DFT results

Compound  Symmetry  System  Theory  Result
Ga2Ni4LaY  No. 187  -  r²SCAN  ρ(300 K) 21.7 μΩ-cm
AlGaAg2O4  No. 58  -  r²SCAN  calculated density 6.801 g/cc; mean nearest-neighbour distance 1.976 Å; unit-cell edge length a 5.087 Å; unit-cell parameter b 12.34 Å; c-axis lattice parameter 2.930 Å; average nearest-neighbor distance at the 2-coordinate Ag site 2.106 Å
NbScSrBaO6  No. 8  ε_biax = -0.5% in the (001) plane  G0W0+BSE  exciton binding energy (lowest direct state) 0.559 eV; 589 nm refractive index with excitonic contributions included 2.226
NaYOS  No. 166  in the YAgOS lattice  r²SCAN  computed band gap E_g 3.55 eV
Ga3Pd  No. 63  -  r²SCAN  calculated density 7.609 g/cc; mean nearest-neighbour distance 2.580 Å; unit-cell edge length a 5.056 Å; unit-cell parameter b 12.12 Å; c-axis lattice parameter 4.494 Å; average nearest-neighbor distance at the 12-coordinate Ga site 2.941 Å
SnHgAg2S4  No. 121  -0.5% [001] uniaxial strain  GGA-PBEsol  E_strain 0.049 meV per atom; σ_uniaxial (tensile > 0) -0.129 GPa
CuPdIn  C2/m  -  r²SCAN  D(E) averaged from about 0.2 eV below to about 0.2 eV above E_F 0.367 states/eV per atom; direction-averaged Drude plasma frequency 7.540 eV; ρ × λ (directional average) 8.578 10⁻¹⁶ Ω m²
BiLi4K2Sb  No. 25  -0.75% [001] uniaxial strain  GGA-PBEsol  lowest optical-branch frequency at the BZ center (negative for an imaginary mode) 63.22 cm⁻¹